Calculated properties

We ran PBEsol ΔSCF on r2SCAN+rVV10 geometries on a surface Hf atom (bonded to 3 O and 3 F, and to O of the adsorbate; 2.7 Å below the adsorbate-free surface's top heavy atom) beside intact adsorbed Mo(CO)6 on F-terminated amorphous HfO2 (6.7 F nm⁻²) (adsorbate coverage of 0.84 per nm²) (remark: its lab check passed, but had no case like this; one small patch, and a learned potential made the glass; the surface is metastable, as it has a lower form; its calibration, in a metal, may not carry over; less sure for a transition metal in a compound) and found that its Hf 4f7/2 core ionization energy (relative to the vacuum level of the surface with no adsorbate, calibrated using one experimental peak) is 22.31 eV.